Relaxed structures from a DFT study of Si on Al's site at the perfect basal screw dislocation in AlN (P63mc)

They can include metastable forms and reference structures, such as a clean host or a free molecule. Learned potentials proposed many of the starting structures, and made any amorphous part.

The defect in the dipole's cell (Al287N288Si, charge +1), relaxed in r2SCAN:
576
Lattice="16.2484 -14.9327 1.5532 16.1962 14.9327 -1.5536 0 0 12.4276" pbc="T T T"
N 22.713 7.142 -0.65
Al 10.134 7.763 -0.6
Al 20.934 7.776 -0.477
N 20.938 9.662 -0.458
Al 11.937 10.242 -0.453
N 20.928 4.583 -0.355
Al 11.944 5.281 -0.386
N 11.932 7.178 -0.439
N 17.331 7.175 -0.366
Al 15.533 7.767 -0.36
N 15.539 9.66 -0.363
Al 17.332 10.253 -0.358
N 15.542 4.684 -0.278
Al 17.325 5.287 -0.288
N 17.328 12.147 -0.29
Al 15.535 12.738 -0.267
N 11.93 2.189 -0.161
Si 20.903 2.798 -0.22
N 17.318 2.192 -0.113
Al 15.522 2.788 -0.128
N 15.558 -0.299 0.121
Al 17.337 0.293 0.098
N 20.941 -0.324 0.194
Al 11.956 0.287 0.16
N 3.774 2.203 0.181
Al 29.059 2.791 0.172
N 17.351 -2.779 0.291
Al 15.553 -2.198 0.267
Al 22.695 0.291 0.295
N 25.346 2.186 0.293
N 11.96 -2.8 0.358
Al 20.952 -2.225 0.385
N 10.198 -0.31 0.352
Al 10.174 -2.195 0.503
Al 7.443 2.791 0.517
N 10.16 -5.275 0.625
Al 22.76 -4.678 0.622
N 22.747 -2.773 0.593
N 7.441 4.688 0.58
Al 25.448 5.271 0.603
N 26.387 -5.269 0.928
Al 6.536 -4.669 0.932
N 9.217 7.174 0.938
Al 23.639 7.759 0.875
N 6.522 -2.774 0.96
Al 26.399 -2.194 1.047
N 23.655 4.676 0.982
Al 9.227 5.273 0.952
Al 23.645 2.787 1.074
N 20.032 7.159 1.083
Al 12.839 7.764 1.122
N 12.844 9.656 1.107
Al 20.027 10.257 1.114
N 28.184 -2.797 1.194
Al 4.732 -2.195 1.171
N 26.414 -0.303 1.194
N 9.179 2.187 1.236
N 12.851 4.685 1.195
Al 20.014 5.278 1.203
N 14.636 7.174 1.194
Al 18.231 7.766 1.177
N 18.237 9.658 1.186
Al 14.636 10.249 1.191
Al 6.481 0.327 1.303
N 20.05 2.237 1.284
N 18.232 4.69 1.272
Al 14.639 5.279 1.26
N 14.635 12.143 1.27
Al 18.228 12.741 1.271
N 4.72 -0.3 1.371
N 31.78 -0.297 1.431
Al 28.179 0.286 1.389
N 14.63 2.192 1.443
Al 12.838 2.791 1.379
Al 18.209 2.803 1.401
Al 1.12 0.302 1.457
N 14.649 -12.739 1.665
Al 18.242 -12.133 1.695
N 12.873 -0.304 1.729
N 18.258 -0.284 1.675
Al 14.649 0.291 1.657
Al 20.039 0.285 1.688
N 28.134 2.188 1.706
N 18.256 -10.234 1.838
Al 14.664 -9.653 1.849
N 14.657 -2.789 1.836
Al 18.252 -2.197 1.837
Al 4.683 2.809 1.777
N 12.871 -10.248 1.912
Al 20.048 -9.639 1.926
N 14.655 -7.756 1.913
Al 18.252 -7.164 1.929
N 18.255 -5.266 1.92
Al 14.656 -4.685 1.916
N 20.042 -2.787 1.939
Al 12.863 -2.2 1.884
Al 9.221 0.274 1.898
N 6.437 2.179 1.937
Al 26.363 2.794 1.874
N 20.048 -7.744 2.015
Al 12.861 -7.169 1.985
N 12.863 -5.277 1.999
Al 20.051 -4.687 1.996
N 23.715 -0.298 1.956
N 9.235 -2.782 2.102
N 26.372 4.677 2.107
Al 6.506 5.272 2.123
N 9.234 -7.766 2.168
Al 23.671 -7.17 2.233
N 23.678 -5.264 2.201
Al 9.245 -4.68 2.193
Al 23.679 -2.199 2.161
N 7.45 -5.275 2.458
Al 25.474 -4.681 2.467
Al 7.454 -2.187 2.502
N 22.726 7.166 2.456
Al 10.135 7.762 2.507
N 25.461 -2.777 2.557
N 10.159 4.683 2.553
Al 22.731 5.275 2.55
Al 20.934 7.764 2.628
N 20.936 9.658 2.646
N 3.823 -2.784 2.724
N 7.501 -0.293 2.71
N 22.658 2.168 2.738
N 20.932 4.697 2.741
Al 11.945 5.281 2.722
N 11.932 7.177 2.668
N 17.333 7.176 2.739
Al 15.535 7.767 2.746
N 15.539 9.659 2.743
Al 11.938 10.24 2.654
Al 17.332 10.253 2.749
Al 29.092 -2.2 2.775
Al 25.447 0.267 2.761
Al 10.153 2.797 2.778
N 15.543 4.684 2.828
Al 17.328 5.285 2.822
N 17.328 12.148 2.816
Al 15.535 12.738 2.84
N 29.094 -0.303 2.926
N 11.93 2.189 2.946
Al 20.922 2.812 2.889
N 2.026 -0.294 2.985
Al 3.808 0.312 2.974
Al 30.875 0.294 3.002
N 17.337 2.197 2.981
Al 15.533 2.788 2.976
N 17.341 -12.733 3.224
Al 15.554 -12.141 3.235
N 15.561 -0.296 3.226
Al 17.343 0.296 3.206
N 20.943 -0.301 3.288
Al 11.957 0.288 3.267
N 3.774 2.202 3.288
Al 29.057 2.79 3.277
N 15.562 -10.244 3.386
Al 17.355 -9.647 3.399
N 17.35 -2.781 3.395
Al 15.555 -2.197 3.373
Al 22.709 0.312 3.378
N 25.393 2.182 3.415
N 20.957 -10.225 3.479
Al 11.967 -9.653 3.492
N 11.949 -7.758 3.545
N 17.351 -7.751 3.474
Al 15.556 -7.166 3.467
N 15.558 -5.271 3.469
Al 17.352 -4.681 3.464
N 11.96 -2.8 3.465
Al 20.954 -2.209 3.49
N 10.199 -0.31 3.459
Al 20.96 -7.167 3.586
N 20.964 -5.267 3.565
Al 11.957 -4.691 3.56
Al 10.174 -2.195 3.61
Al 7.443 2.791 3.624
Al 10.155 -7.17 3.707
N 10.159 -5.274 3.731
Al 22.758 -4.678 3.73
N 22.744 -2.775 3.701
N 7.441 4.687 3.687
Al 25.449 5.272 3.711
N 22.754 -7.759 3.762
N 26.388 -5.271 4.035
Al 6.534 -4.674 4.038
N 9.217 7.173 4.045
Al 23.644 7.765 3.984
N 6.522 -2.777 4.066
N 23.661 4.678 4.087
Al 9.227 5.272 4.059
Al 26.403 -2.2 4.156
Al 23.669 2.783 4.156
N 20.025 7.179 4.199
Al 12.841 7.763 4.229
N 12.844 9.655 4.214
Al 20.027 10.252 4.22
N 28.188 -2.799 4.301
Al 4.732 -2.197 4.278
N 26.422 -0.312 4.303
N 9.18 2.187 4.343
N 12.852 4.685 4.302
Al 20.021 5.291 4.298
N 14.638 7.173 4.301
Al 18.23 7.77 4.286
N 18.233 9.662 4.294
Al 14.637 10.248 4.298
Al 6.481 0.327 4.41
N 18.234 4.692 4.38
Al 14.641 5.278 4.367
N 14.637 12.143 4.377
Al 18.228 12.739 4.378
N 4.72 -0.301 4.478
N 31.78 -0.297 4.537
Al 28.184 0.285 4.497
N 14.635 2.193 4.547
N 20 2.196 4.466
Al 12.842 2.79 4.484
Al 18.217 2.797 4.521
Al 1.121 0.302 4.564
N 14.647 -12.738 4.77
Al 18.242 -12.134 4.802
N 12.874 -0.304 4.835
N 18.249 -0.297 4.782
Al 14.651 0.292 4.763
Al 20.028 0.3 4.795
N 28.148 2.186 4.817
N 18.256 -10.235 4.945
N 14.657 -2.789 4.942
Al 18.25 -2.2 4.942
Al 4.683 2.809 4.884
N 12.87 -10.248 5.017
Al 14.663 -9.653 4.955
Al 20.048 -9.64 5.033
N 14.654 -7.757 5.02
Al 18.253 -7.163 5.036
N 18.256 -5.266 5.026
Al 14.656 -4.685 5.022
N 20.043 -2.784 5.042
Al 12.864 -2.2 4.99
Al 9.222 0.274 5.005
N 6.437 2.178 5.044
Al 26.379 2.794 4.982
N 20.048 -7.745 5.122
Al 12.86 -7.169 5.091
N 12.863 -5.277 5.105
Al 20.051 -4.684 5.101
N 23.723 -0.298 5.058
N 9.236 -2.78 5.209
N 26.378 4.678 5.215
Al 6.506 5.272 5.23
N 9.238 -7.765 5.276
Al 23.671 -7.171 5.34
N 23.679 -5.265 5.308
Al 9.246 -4.679 5.301
Al 23.68 -2.198 5.265
N 7.452 -5.269 5.567
Al 25.474 -4.683 5.574
Al 7.454 -2.188 5.609
N 22.726 7.165 5.562
Al 10.135 7.761 5.614
N 25.462 -2.78 5.664
N 10.16 4.683 5.66
Al 22.729 5.269 5.651
Al 20.934 7.767 5.737
N 3.823 -2.786 5.831
N 7.501 -0.294 5.817
N 22.656 2.167 5.839
N 20.932 4.694 5.848
Al 11.946 5.28 5.829
N 11.933 7.176 5.775
N 17.332 7.176 5.848
N 20.938 9.662 5.757
Al 11.938 10.239 5.761
Al 29.093 -2.202 5.883
Al 25.45 0.267 5.862
Al 10.155 2.797 5.885
N 15.544 4.685 5.937
Al 17.331 5.284 5.927
Al 15.535 7.766 5.854
N 15.538 9.659 5.851
Al 17.331 10.254 5.856
N 17.328 12.148 5.924
Al 15.535 12.738 5.948
N 29.097 -0.305 6.034
Al 20.905 2.799 5.993
N 2.026 -0.295 6.092
Al 3.807 0.312 6.081
Al 30.876 0.294 6.11
N 11.933 2.189 6.053
N 17.325 2.194 6.099
Al 15.532 2.788 6.086
N 17.341 -12.734 6.33
Al 15.554 -12.142 6.341
N 15.558 -0.299 6.334
Al 17.34 0.294 6.31
N 20.942 -0.304 6.397
Al 11.958 0.288 6.373
N 3.774 2.202 6.395
Al 29.063 2.79 6.385
N 15.562 -10.244 6.493
Al 17.354 -9.647 6.505
N 17.349 -2.785 6.503
Al 15.555 -2.198 6.479
Al 22.706 0.313 6.47
N 25.399 2.183 6.522
N 20.957 -10.225 6.586
Al 11.97 -9.652 6.599
N 17.351 -7.751 6.581
Al 15.556 -7.167 6.574
N 15.558 -5.271 6.576
Al 17.352 -4.683 6.571
N 11.961 -2.8 6.572
Al 20.954 -2.207 6.595
N 10.2 -0.309 6.566
N 11.952 -7.757 6.653
Al 20.96 -7.166 6.693
N 20.964 -5.265 6.671
Al 11.958 -4.691 6.666
Al 10.175 -2.194 6.717
Al 7.443 2.791 6.731
Al 10.157 -7.17 6.813
N 10.16 -5.274 6.838
Al 22.759 -4.677 6.836
N 22.746 -2.774 6.807
N 7.442 4.687 6.794
Al 25.451 5.272 6.815
N 22.754 -7.759 6.869
N 26.389 -5.272 7.143
Al 6.535 -4.672 7.146
Al 23.644 7.764 7.088
N 6.522 -2.775 7.174
Al 23.675 2.784 7.244
N 23.663 4.677 7.193
Al 9.227 5.273 7.166
N 9.217 7.174 7.152
Al 26.403 -2.2 7.261
N 20.026 7.177 7.31
Al 12.841 7.763 7.336
N 12.844 9.655 7.322
Al 20.028 10.252 7.328
N 28.188 -2.8 7.408
Al 4.732 -2.198 7.385
N 26.423 -0.312 7.408
N 9.18 2.187 7.449
N 12.853 4.685 7.41
Al 20.023 5.288 7.399
N 14.637 7.173 7.409
Al 18.23 7.769 7.393
N 18.233 9.662 7.401
Al 14.637 10.248 7.405
Al 6.481 0.326 7.517
N 18.236 4.689 7.489
Al 14.642 5.277 7.474
N 14.636 12.143 7.485
Al 18.228 12.739 7.486
N 4.72 -0.302 7.585
N 31.78 -0.297 7.646
Al 28.185 0.285 7.603
N 20 2.193 7.609
Al 12.843 2.79 7.593
Al 18.218 2.794 7.63
Al 1.121 0.301 7.671
N 14.636 2.192 7.658
N 14.652 -12.739 7.878
Al 18.241 -12.134 7.909
N 12.874 -0.304 7.943
N 18.248 -0.3 7.889
Al 14.651 0.291 7.87
Al 20.027 0.297 7.901
N 28.15 2.187 7.925
N 14.658 -2.789 8.049
Al 18.25 -2.201 8.047
Al 4.683 2.809 7.991
N 12.872 -10.248 8.125
N 18.256 -10.235 8.051
Al 14.665 -9.653 8.062
Al 20.048 -9.639 8.14
N 14.655 -7.757 8.127
Al 18.253 -7.163 8.143
N 18.256 -5.265 8.133
Al 14.656 -4.686 8.129
N 20.044 -2.782 8.15
Al 12.864 -2.2 8.097
Al 9.222 0.274 8.112
Al 26.383 2.797 8.085
N 20.049 -7.744 8.229
Al 12.862 -7.169 8.199
N 12.863 -5.277 8.213
Al 20.052 -4.683 8.207
N 23.722 -0.297 8.167
N 6.437 2.178 8.151
N 9.236 -2.781 8.316
N 26.379 4.68 8.321
Al 6.506 5.272 8.336
N 9.239 -7.764 8.383
Al 23.671 -7.169 8.447
N 23.678 -5.263 8.415
Al 9.247 -4.679 8.408
Al 23.681 -2.196 8.369
N 7.452 -5.27 8.675
Al 25.474 -4.682 8.68
Al 7.454 -2.188 8.716
N 22.727 7.163 8.669
Al 10.134 7.763 8.722
N 25.461 -2.78 8.77
N 10.159 4.683 8.767
Al 22.733 5.271 8.752
Al 20.935 7.764 8.845
N 3.823 -2.786 8.939
N 7.501 -0.294 8.924
Al 11.945 5.281 8.935
N 11.932 7.177 8.882
N 20.937 9.658 8.866
Al 11.937 10.24 8.868
Al 29.092 -2.201 8.99
Al 25.451 0.267 8.962
N 22.66 2.165 8.958
Al 10.154 2.797 8.991
N 15.546 4.682 9.045
N 20.935 4.693 8.961
Al 17.331 5.283 9.031
N 17.334 7.174 8.957
Al 15.536 7.766 8.961
N 15.539 9.659 8.958
Al 17.331 10.253 8.963
N 17.328 12.148 9.032
N 29.093 -0.305 9.143
Al 20.924 2.806 9.1
Al 15.534 12.738 9.055
N 2.026 -0.296 9.199
Al 3.807 0.312 9.187
Al 30.874 0.293 9.217
N 11.93 2.189 9.159
N 17.339 2.191 9.218
Al 15.535 2.785 9.195
N 17.342 -12.734 9.438
Al 15.555 -12.142 9.45
N 15.559 -0.298 9.442
Al 17.342 0.289 9.417
N 20.936 -0.292 9.513
Al 11.957 0.287 9.48
N 3.774 2.202 9.502
Al 29.061 2.79 9.494
N 15.563 -10.244 9.6
Al 17.355 -9.647 9.612
N 17.35 -2.782 9.611
Al 15.554 -2.198 9.586
Al 22.706 0.31 9.578
N 25.403 2.186 9.625
N 20.957 -10.225 9.693
Al 11.972 -9.651 9.706
N 17.352 -7.751 9.688
Al 15.557 -7.166 9.681
N 15.558 -5.271 9.683
Al 17.352 -4.682 9.678
N 11.96 -2.8 9.679
Al 20.953 -2.205 9.702
N 10.199 -0.31 9.673
N 11.952 -7.757 9.76
Al 20.96 -7.165 9.799
N 20.966 -5.263 9.778
Al 11.958 -4.691 9.774
Al 10.174 -2.195 9.824
Al 7.443 2.791 9.838
Al 10.158 -7.17 9.92
N 10.16 -5.274 9.946
Al 22.76 -4.673 9.944
N 22.746 -2.765 9.915
N 7.441 4.688 9.901
Al 25.457 5.274 9.922
N 22.754 -7.759 9.975
Al 23.641 7.758 10.197
N 26.387 -5.27 10.251
Al 6.534 -4.674 10.254
N 6.522 -2.777 10.282
Al 23.697 2.795 10.329
N 23.664 4.675 10.299
Al 9.227 5.273 10.273
N 9.217 7.174 10.259
Al 26.4 -2.198 10.367
N 20.029 7.162 10.425
Al 12.84 7.764 10.443
N 12.844 9.656 10.429
Al 20.027 10.257 10.433
N 28.185 -2.799 10.515
Al 4.733 -2.197 10.491
N 26.412 -0.309 10.516
N 12.851 4.685 10.516
Al 20.016 5.279 10.498
N 14.636 7.173 10.515
Al 18.23 7.768 10.501
N 18.236 9.659 10.508
Al 14.636 10.248 10.512
Al 6.481 0.327 10.624
N 9.18 2.187 10.556
N 18.238 4.684 10.599
Al 14.64 5.278 10.58
N 14.635 12.143 10.592
Al 18.228 12.741 10.593
N 4.72 -0.301 10.692
Al 28.178 0.284 10.711
Al 12.839 2.79 10.698
N 31.78 -0.297 10.753
Al 1.12 0.301 10.778
N 14.631 2.192 10.763
N 20.042 2.22 10.796
Al 18.205 2.796 10.752
N 14.65 -12.739 10.986
Al 18.242 -12.134 11.016
N 18.253 -0.292 10.999
Al 14.649 0.291 10.977
Al 20.036 0.272 11.033
N 28.142 2.186 11.034
N 12.873 -0.304 11.05
Al 4.683 2.809 11.097
N 12.872 -10.249 11.233
N 18.256 -10.234 11.158
Al 14.665 -9.653 11.17
Al 20.048 -9.639 11.246
N 14.655 -7.757 11.234
Al 18.252 -7.163 11.25
N 18.255 -5.265 11.241
Al 14.656 -4.685 11.236
N 14.657 -2.789 11.157
Al 12.863 -2.201 11.204
Al 18.25 -2.201 11.155
Al 9.221 0.275 11.218
Al 26.374 2.795 11.197
N 20.049 -7.743 11.335
Al 12.862 -7.169 11.306
N 12.863 -5.277 11.32
Al 20.051 -4.686 11.313
N 20.043 -2.784 11.255
N 23.703 -0.267 11.286
N 6.437 2.179 11.258
N 9.235 -2.782 11.423
N 26.376 4.677 11.431
Al 6.506 5.273 11.443
N 9.237 -7.765 11.491
N 23.678 -5.263 11.52
Al 9.246 -4.681 11.515
Al 23.676 -2.185 11.48
Al 23.671 -7.169 11.553
N 7.45 -5.275 11.784
Al 25.472 -4.678 11.787
Al 7.454 -2.187 11.822
N 25.456 -2.772 11.877
N 10.159 4.684 11.873
Al 22.743 5.252 11.865
N 3.823 -2.784 12.046
N 7.501 -0.293 12.03
Al 29.091 -2.2 12.096
Al 25.438 0.269 12.076
N 22.541 2.196 12.116
Al 10.153 2.797 12.098
N 29.093 -0.304 12.248
N 2.026 -0.295 12.306
Al 3.807 0.313 12.294
Al 30.874 0.293 12.323
N 17.342 -12.733 12.545
Al 15.554 -12.142 12.557
N 15.563 -10.244 12.708
Al 17.355 -9.647 12.719
N 20.957 -10.225 12.8
Al 11.971 -9.652 12.814
N 17.351 -7.751 12.794
Al 15.557 -7.166 12.788
N 15.559 -5.27 12.79
Al 17.352 -4.68 12.786
N 11.951 -7.758 12.867
Al 20.96 -7.165 12.906
N 20.964 -5.263 12.885
Al 11.957 -4.691 12.88
Al 10.157 -7.17 13.028
N 22.754 -7.758 13.082
